Simulation summary

Cr$_2$Co (No. 139), (110) surface plane, slab thickness = 8.5 Å by HSE12 → density of electronic states g(E) within roughly 0.2 eV on either side of the Fermi level 0.461 states/eV per atom
CdZn4SeS3Te (C2) by r2SCAN meta-GGA → effective mass of electrons 0.15 m0
TiV5 (Cmmm), (100) surface, 8.6 Å film by r2SCAN+D3(BJ)-ATM → surface energy σ 2.7 J m⁻²
CaAl$_2$O$_4$ (No. 11) by MVS → calculated largest energy gap near the Fermi level 6.027 eV, calculated ε(lowest unoccupied) − ε(highest occupied) 6.027 eV
Ni$_4$Cu (No. 87), (110) surface plane, slab thickness = 11.7 Å by HSE06 hybrid DFT (remark: doubtful) → WF 4.0 eV
TaMoFe$_4$ (No. 164), (10$\bar{1}$0) surface plane, slab thickness = 4.0 Å by HSE06 hybrid DFT (remark: doubtful) → WF 4.1 eV
AgBr3 (R-3m), (11-20) surface, 6.3 Å film by GGA-PBEsol → CBM depth below vacuum 5.5 eV
Ag$_3$Cu (No. 166), (11$\bar{2}$0) surface plane, slab thickness = 7.0 Å by r2SCAN meta-GGA → density of electronic states g(E) within roughly 0.2 eV on either side of the Fermi level 0.260 states/eV per atom